Formula; Space group; Method; Result
AuAgZr; #44; r2SCAN; "unscreened Drude ħω_p 4.13 eV; lowest principal unscreened plasma frequency 3.13 eV; lowest plasmon energy 11.05 eV; solar absorptance of an opaque sample 46 %; light transmittance τ_v of a 10 nm layer 21 %; width of the hyperbolic region 0.11 eV"
Al₂La₅Se₂; #64; r2SCAN+rVV10; "Se 4p PDOS per atom integrated over occupied states 4.4; E_F-referenced center of mass of the occupied Se 4p partial DOS -4.24 eV"
Ga₃RhLa₃Si₂; #189; r2SCAN; "shortest Rh–Ga bond length 2.73 Å; shortest Ga–Si bond length 2.87 Å; shortest La–Rh bond length 2.94 Å"
GaCsHP₃O₁₀; #29; r2SCAN; "shortest H–O bond length 1.06 Å; shortest P–O bond length 1.49 Å; shortest Ga–O bond length 1.94 Å; shortest Cs–O bond length 3.09 Å"
Np₂ZnBa₃O₉; #164; r2SCAN; Np spin moment magnitude (with SOC) 1.63 μ_B
C₁₀H₄BrFO₃; #19; r2SCAN+rVV10; "avg. Bader charge (C) 0.37 e; avg. Bader charge (H) 0.15 e; avg. Bader charge (O) -1.19 e; avg. Bader charge (Br) 0.00 e; avg. Bader charge (F) -0.69 e"
Sn₅Co₃Y₂; #36; r2SCAN; "shortest Co–Sn bond length 2.53 Å; shortest Y–Co bond length 2.78 Å; shortest Y–Sn bond length 3.11 Å"
ScNaSiS₄; #11; r2SCAN; "avg. Bader charge (Na) 0.89 e; avg. Bader charge (Sc) 1.89 e; avg. Bader charge (Si) 2.73 e; avg. Bader charge (S) -1.38 e"
Ru₄V₃Si; #166; r2SCAN; "principal component of the electric field gradient at the silicon site -0.46 ×10²¹ V/m²; asymmetry parameter η of the Si EFG tensor 0.00"
V4O7F5; P1; HSE06; computed bandgap energy 2.82 eV
Rb₂CsSbSe₄; #82; r2SCAN+rVV10; ΔE(VB1–VB2) 0.00 eV
NpTl₃Li₂S₆; #12; r2SCAN shifted to the HSE06 gap; "static index of refraction (electronic only) 2.97; ε_∞ 8.83; optical constant n at 589 nm 3.69; zero-frequency electronic birefringence Δn(0) 0.388; birefringence Δn at 589 nm 0.683; E_onset (direct absorption, α = 1/μm) 1.82 eV"
V₃MoP₆O₂₄; #1; r2SCAN+U shifted to the HSE06 gap; "computed onset energy in excess of the band gap E_g 0.07 eV; E_onset (direct absorption, α = 10/μm) 2.33 eV; direct absorption coefficient at 589 nm 1.4 per μm; photovoltaic efficiency limit of a 0.5 μm film from direct optical transitions 18.8 %"
FeRhTeO6; P42nm; r2SCAN+U; "Te 5p PDOS per atom integrated over occupied states 1.3; occupied Te 5p band center relative to the valence band maximum -7.06 eV; O 2p PDOS per atom integrated over occupied states 5.0; occupied O 2p band center relative to the valence band maximum -4.28 eV"
In₅Ir₂Sr; #71; r2SCAN; "principal component of the electric field gradient at the strontium site 6.36 ×10²¹ V/m²; asymmetry parameter η of the Sr EFG tensor 0.20; Sr NQCC (absolute value) 46.9 MHz; highest ν_NQR(Sr) 7.79 MHz"
Mo₂Ag₆O₇ClF₃; #156; r2SCAN; "energy above the convex hull 0.0 meV atom⁻¹; cohesive energy E_c 4.15 eV/atom; theoretical density 6.11 g cm⁻³"